Computed values

[r2SCAN+rVV10] 1L CuInP2S6 (CuInP2S6 structure type), under +4% biaxial strain, homogeneous polarization switching with fixed lattice constants (remark: not checked against measurements): switching barrier = 250.68 meV per 10-atom cell